{"compound": "PbTe3", "space_group": "P4/nmm", "method": "HSE12", "density of states within about 0.2 eV of the Fermi level [states/eV per atom]": 0.393}
{"compound": "Cu2STe", "space_group": "I-42d", "system": "neutral S vacancy, 32-atom cell, from the pure elements", "method": "DFT (r2SCAN)", "formation energy [eV]": 1.70}
{"compound": "Ti5CuSb2", "space_group": "C2/c", "system": "Li replacing Cu, 1 in 4", "method": "hybrid DFT (HSE06)", "density of states within about 0.4 eV of the Fermi level [states/eV per atom]": 0.691}
{"compound": "Al6As5Sb", "space_group": "P-4m2", "method": "DFT (r2SCAN)", "lattice constant a [Å]": 4.075, "lattice constant c [Å]": 17.27}
{"compound": "LuPtP(11-20) slab", "space_group": "P-6m2", "system": "6.1 Å film", "method": "DFT (r2SCAN)", "work function [eV]": 4.26}
{"compound": "NbW2", "space_group": "P-3m1", "system": "neutral missing W atom (next to 3 Nb and 5 W), 36-atom cell", "method": "vdW-DF3-opt2", "density of states within about 0.4 eV of the Fermi level [states/eV per atom]": 0.603}
{"compound": "Sr2MgAu", "space_group": "P4/mmm", "method": "PET-OMat-S (machine-learned potential)", "lowest optical phonon at the zone centre (negative if imaginary) [cm⁻¹]": 64.63}
{"compound": "Al6P3AsSb2", "space_group": "P3m1", "method": "B1WC", "computed widest gap near the Fermi level [eV]": 0.976, "computed gap between filled and empty levels [eV]": 0.976}
{"compound": "TiSe3 (titanium triselenide)", "space_group": "P21/m", "method": "r2SCAN+D3(BJ)", "mean distance from Se to its 4 nearest neighbours [Å]": 2.662}
{"compound": "BaNCOI", "space_group": "Pnma", "system": "P replacing C, 1 in 8", "method": "DFT (r2SCAN)", "substitution energy [eV]": 1.23}
{"compound": "Ti2Co2Pd(101) slab", "space_group": "P4/mbm", "system": "7.9 Å film", "method": "DFT (r2SCAN)", "surface energy [J/m2]": 2.30}
{"compound": "Ag3TeSeS2F", "space_group": "Cm", "method": "SCAN", "remark": "doubtful: it includes the strain energy of another functional's geometry", "energy of mixing from Ag3TeS3F and Ag3TeSe3F in the R3m structure [meV/atom]": -5.542}
{"compound": "Ba2Pt3PdGa4", "space_group": "C222", "system": "neutral antisite Pt on the Ga sublattice (site 2 of 3), 30-atom cell", "method": "hybrid DFT (HSE06)", "density of states within about 0.4 eV of the Fermi level [states/eV per atom]": 0.410}
{"compound": "ordered Ga0.5Al1.5NAs", "space_group": "P3m1", "system": "P replacing As (next to 4 Al), 1 in 8", "method": "DFT (PBEsol)", "density of states within about 0.4 eV of the Fermi level [states/eV per atom]": 0.125}
{"compound": "Nb3Mo5", "space_group": "Im-3m", "method": "v2-sregTM", "density of states within about 0.4 eV of the Fermi level [states/eV per atom]": 0.575}
{"compound": "Ta2AgF12", "space_group": "P-1", "system": "sheet, 2 layers", "method": "r2SCAN+D3(BJ)", "work function [eV]": 8.85}
{"compound": "La4Cu2O(100) slab", "space_group": "I4/mmm", "system": "7.4 Å film", "method": "DFT (PBEsol)", "work function [eV]": 2.67}
{"compound": "ZrTiAs2Te2", "space_group": "Imm2", "system": "(100) surface, 5.4 Å film", "method": "DFT (LDA)", "density of states within about 0.2 eV of the Fermi level [states/eV per atom]": 0.619}
{"compound": "Ag2FeSnSeS3", "space_group": "Pmn21", "method": "TM", "remark": "not the ground state", "net magnetic moment [μB/atom]": 0.50}
{"compound": "TaNb3W2C3", "space_group": "P3m1", "method": "r2SCAN+SOC", "density of states within about 0.4 eV of the Fermi level [states/eV per atom]": 0.361}
{"compound": "CsRb4Br5", "space_group": "I4/mmm", "system": "(110) surface, 3.5 Å film", "method": "DFT (r2SCAN)", "computed band gap [eV]": 4.89}
{"compound": "Zr3NbBi", "system": "(001) slab, about 11 Å thick (on the ordered crystal's own axes), with Sb for the outermost Bi", "method": "DFT (r2SCAN)", "work function [eV]": 4.03}
{"compound": "Pd4AuIn3", "space_group": "P4/mmm", "system": "neutral antisite Au on the Pd sublattice, 32-atom cell, from the pure elements", "method": "hybrid DFT (HSE06)", "remark": "doubtful: it includes the strain energy of another functional's geometry", "formation energy [eV]": 1.03}
{"compound": "Cu2ZnSiSe4 (copper zinc silicon selenide)", "space_group": "Pmn21", "system": "B replacing Si, 1 in 4", "method": "DFT (PBEsol)", "substitution energy [eV]": 0.99}
{"compound": "TiIrGe", "space_group": "P-6m2", "system": "neutral C at an interstitial site, 36-atom cell", "method": "DFT (r2SCAN)", "density of states within about 0.4 eV of the Fermi level [states/eV per atom]": 0.542}
{"compound": "TlF (thallous fluoride)", "space_group": "Pmmn", "system": "(010) face, 13.3 Å film", "method": "DFT (PBEsol)", "electron affinity [eV]": 2.92}
{"compound": "Ta5Te4", "space_group": "I4/m", "method": "DFT (PBEsol)", "bulk modulus [GPa]": 102}
{"compound": "La5Pb3Se", "space_group": "P63/mcm", "system": "neutral antisite Se on the Pb sublattice, 36-atom cell, from the pure elements", "method": "r2SCAN+SOC", "remark": "doubtful: it includes the strain energy of another functional's geometry", "formation energy [eV]": -1.41}
{"compound": "TiCoAl(100) slab", "space_group": "I4mm", "system": "7.0 Å film", "method": "DFT (LDA)", "density of states within about 0.2 eV of the Fermi level [states/eV per atom]": 0.945}
{"compound": "Cr3W4CN6", "space_group": "P3m1", "method": "WC", "density of states within about 0.4 eV of the Fermi level [states/eV per atom]": 0.622}
{"compound": "La3Pd2CuAl3", "space_group": "P31m", "system": "Y substituting for La, 1 in 9", "method": "hybrid DFT (HSE06)", "remark": "doubtful: it includes the strain energy of another functional's geometry", "substitution energy [eV]": -0.16}
{"compound": "CdInPSe(11-20) slab", "space_group": "R3m", "system": "10.5 Å film", "method": "vdW-DF", "electron affinity [eV]": 4.23}